First-principles data

LaLuSi₂O₇ in C2 by r2SCAN (remark: doubtful) => hole effective mass (harmonic mean over directions) 1.947 mₑ
Na2LiP in P63/mmc by PET-MAD-S 1.6+D3(BJ) (machine-learned potential) => softest optical mode frequency at q = 0 (negative if unstable) 104.3 cm⁻¹
TlI in Fm3̄m by PBEsol (remark: without LO-TO splitting) => highest-frequency Γ mode without LO–TO splitting 54 cm⁻¹ [expt.: TlI (CsCl type, Pm-3m): zone-centre TO phonon 53 cm⁻¹ (infrared absorption)]
PbCdSSe in P3m1, cell parameters taken from PbHgSSe by r2SCANh => calculated energy gap 2.16 eV
PdPtTe10 in P-1 by LDA (remark: doubtful: it includes the strain energy of another functional's geometry) => enthalpy of formation -0.14 eV/atom
Cu₂CdGeSeSTe₂ in Cm by r2SCAN => average volume per atom 24.9 Å³ per atom
Ga₂B₂P₃Sb in R3m by HSE06 => average volume per atom 17.5 Å³ per atom
WTaCu₂ in P6̄m2 by rev-vdW-DF2 => density of states N(E) averaged over approximately EF ± 0.2 eV 0.698 states/eV per atom, mean carrier speed at the Fermi energy 4.577 10⁵ m/s
Au2Al2SSe3 in C2 by rVV10+U => hole effective mass (harmonic mean over directions) 1.079 mₑ, shear modulus (VRH average) 13.96 GPa, Hill-averaged Young's modulus 37.39 GPa, isotropic Poisson ratio (VRH) 0.340, longitudinal wave velocity of the polycrystalline aggregate 3.047 km/s
LiSr₂AgO₄ in P4/mmm by HSE03+SOC => calculated energy gap 2.10 eV
Sr₂Sc₃InO₈ in Cm, +2.25% (100) biaxial strain by SevenNet-0 (machine-learned potential) => average volume per atom 13.5 Å³ per atom
Mn₂N in P6₃/mmc, +3.6% (0001) biaxial strain by HSE06 => average volume per atom 9.0 Å³ per atom
In₅GaAs₆ in P4̄m2 by B3PW91 => calculated energy gap 0.69 eV
In2B5N6P in R3m, on the lattice of Ga2B5N6P by HSE06 => calculated energy gap 0.00 eV
Ti2Zn2Sn in Cmmm by r2SCAN+rVV10+SOC => average volume per atom 16.3 Å³ per atom
Bi3SbP4S4 in P1 by optB88-vdW => electron effective mass m* 0.23 mₑ
Al₃N₂P in P3m1 by TPSS => enthalpy of formation -0.89 eV/atom
TaMnRh₂ in P4/mmm by HSE06 (remark: doubtful: it relaxed to a cell whose proportions differ from the given one's by over 8%) => softest optical mode frequency at q = 0 (negative if unstable) 93.55 cm⁻¹
B2 MnPd in Pm-3m, +5.4% shear strain between [110] and [001] by PBEsol (remark: not the ground state) => density of states N(E) averaged over approximately EF ± 0.2 eV 0.589 states/eV per atom, spin polarization near the Fermi level -54.48 %, largest on-site spin moment 3.925 μ_B, energy relative to the unstrained structure 12.49 meV/atom, σ_shear 5.093 GPa [expt.: unstrained MnPd (CuAuI type, P4/mmm): ordered moment 4.4 μB (for Mn, 298 K, neutron diffraction)]
Na3MnH6 in R-3, -2.4% biaxial strain in the (11-20) plane by PBEsol => net magnetization 0.20 Bohr magnetons per atom
Zn₄Se₂STe in Pm by HLE17 => hole effective mass (harmonic mean over directions) 0.392 mₑ
Ag₆SbAsO₈ in P23 by TPSS => density of states N(E) averaged over approximately EF ± 0.4 eV 0.380 states/eV per atom
NbTi₃C₂N₂ in I4/mmm by r2SCAN+D3(BJ) => average volume per atom 10.0 Å³ per atom
HgBiP in R3m by PBEsol (remark: without LO-TO splitting) => highest-frequency Γ mode without LO–TO splitting 235 cm⁻¹
ScZrW₄ in F4̄3m by HSE06 => isotropic Poisson ratio (VRH) 0.329, longitudinal wave velocity of the polycrystalline aggregate 4.963 km/s, shear sound speed (polycrystalline) 2.507 km/s, Debye temperature from elastic wave velocities 317.6 K
V3Mo2Pd in P4/mmm by r2SCAN-L => density of states N(E) averaged over approximately EF ± 0.2 eV 1.077 states/eV per atom
La2PdNiSb2 in P-6m2 by PET-OMat-S (machine-learned potential) (remark: without LO-TO splitting) => highest-frequency Γ mode without LO–TO splitting 199 cm⁻¹
Na₂LaBiSeS₃ in Pm by r2SCAN => average high-frequency dielectric constant 6.158, isotropically averaged refractive index n(λ → ∞) 2.482
ZnHfN₂ in I4̄2d by HSE06 => calculated lowest direct band-gap energy E_dir 3.827 eV
Cu₂CaGeTe₄ in I4̄2m, (100) plane strained biaxially by -2.4%, remaining dimensions unchanged by HSE06 => calculated lowest direct band-gap energy E_dir 1.788 eV, energy relative to the unstrained structure 10.03 meV/atom, mean in-plane normal stress in the tension-positive convention -2.292 GPa
TaAlSi in P3212 by r2SCAN => average volume per atom 15.4 Å³ per atom
Cd4Hg3S6Se in R3m, at 4 GPa by r2SCAN => volume change -5.799 %